NiAl7 [Fm-3m], Sn substituting for Al (next to 12 Al), 1 in 28 by PET-OMat-S (machine-learned potential) -> substitution energy 1.19 eV
scheelite yttrium orthoniobate by MACE-MPA-0 (machine-learned potential) -> E<sub>form</sub> -3.27 eV/atom